{"formula": "single Pd adatom on Ru(0001), with a quarter layer of O in hcp hollows (2×2)", "case": "prior to any reaction with the substrate", "xc": "RPBE", "remark": "the same calculation in r2SCAN+rVV10 missed its lab check", "energy required to remove the adatom from the surface to vacuum as a free atom [eV]": 2.63}
{"formula": "single Mo adatom on Si(100)-(2×1), with one NH2 and one H on each dimer, and every NH2 on the same side of the row", "case": "incl. any reaction with the surface", "xc": "HSE06+D3(BJ)//r²SCAN+rVV10", "remark": "the same calculation in r2SCAN+rVV10 missed its lab check; may include a change of the surface itself; an atom lies within the surface; it reacts with the surface, and a lower structure may well be missing", "energy required to remove the adatom from the surface to vacuum as a free atom [eV]": 3.23}